{"formula": "Hf4CoBi2", "sg": "I4/mcm", "case": "(100) surface, 10.9 Å film", "xc": "hybrid DFT (HSE06)", "computed energy gap [eV]": 0.00}
{"formula": "GaMnSi(101) surface", "sg": "I4/mmm, no. 139", "case": "8.7 Å film", "xc": "r²SCAN+rVV10", "remark": "doubtful", "electronic density of states near the Fermi level (within about 0.2 eV) [states/eV per atom]": 0.356, "spin polarisation near the Fermi level [%]": 28.76, "largest local spin magnetic moment μ_spin [μ_B]": 3.875}
{"formula": "Ag2AlMn2S6(010) surface", "sg": "C2/m, no. 12", "case": "5.1 Å film", "xc": "DFT (r2SCAN)", "remark": "doubtful: it includes the strain energy of another functional's geometry", "γ_surf [J/m²]": 0.51}
{"formula": "Cu2ZnSnS4", "sg": "I-4", "xc": "hybrid DFT (HSE06)", "computed largest E_g near the Fermi energy [eV]": 1.430, "computed E_gap (HOMO-LUMO) [eV]": 1.430}
{"formula": "CoRuP2", "sg": "P21/m", "xc": "DFT (r2SCAN)", "electronic density of states near the Fermi level (within about 0.4 eV) [states/eV per atom]": 0.397}
{"formula": "Zr2InN", "sg": "P63/mmc", "case": "S substituting for N, 1 in 8", "xc": "DFT (r2SCAN)", "substitution energy E_sub [eV]": 1.36}
{"formula": "BaSI", "sg": "C2/m", "case": "(010) surface, 9.5 Å film", "xc": "hybrid DFT (HSE06)", "mean nearest-neighbor separation [Å]": 2.889, "height difference between the highest and lowest nuclei in the film [Å]": 7.756, "shortest interatomic distance d_min [Å]": 2.099}
{"formula": "AsLaO8ScV", "sg": "I-4m2, no. 119", "xc": "DFT-LDA", "average electron effective mass [m0]": 1.78}